DFT (PBEsol) gives La3PdGa3Ge2 in P-62m a ΔHf of -0.79 eV/atom.
r2SCAN+D3(BJ) predicts that an atomically thin sheet of WMoS3Te in Cm (1 ML) has a ΔHf of -0.71 eV/atom.
HSE06 hybrid DFT predicts that BeAg2I4 in I-42m has a ΔHf of -0.60 eV/atom.
DFT (PBEsol) predicts that Cs2Tl3IBr4 in Cm has a ΔHf of -1.24 eV/atom.
MACE-MPA-0 (machine-learned potential) predicts that Y4NiPd2PtAs4 in Pm has a ΔHf of -1.15 eV/atom.
r2SCAN meta-GGA gives Ta7NbAu4 in I4mm a ΔHf of -0.14 eV/atom.
TM predicts that YNi4Ga2Al in R-3m (remark: doubtful: it includes the strain energy of another functional's geometry) has a ΔHf of -0.52 eV/atom.
HSE06 hybrid DFT gives Fe3CoPtNi3 in Fmmm (remark: doubtful: the cell isn't fully relaxed) a ΔHf of -0.32 eV/atom.
DFT (PBEsol) predicts that SrCaIn2Al2Se8 in P422 has a ΔHf of -1.09 eV/atom.
PBEsol+D3(BJ) predicts that CsRbHOCl in Cm (remark: doubtful: it includes the strain energy of another functional's geometry) has a ΔHf of -1.68 eV/atom.
r2SCAN+D3(BJ) gives InGaAl2O6 in C2/c a ΔHf of -2.56 eV/atom.
optPBE-vdW gives YSc3Al4N8 in Cm (remark: doubtful: it includes the strain energy of another functional's geometry) a ΔHf of -1.55 eV/atom.
HSE06 hybrid DFT gives Cu3AgP4Se4 in Pm (remark: doubtful: it includes the strain energy of another functional's geometry) a ΔHf of -0.17 eV/atom.
PET-OMAD-S (machine-learned potential) gives Ga4AlPSb4 in Imm2 a ΔHf of -0.16 eV/atom.
r2SCAN meta-GGA predicts that DyCuSb2 in P4/nmm has a ΔHf of -0.71 eV/atom.
HSE06 hybrid DFT gives Mg4CuGa in C2/c (remark: doubtful: it includes the strain energy of another functional's geometry) a ΔHf of -0.09 eV/atom.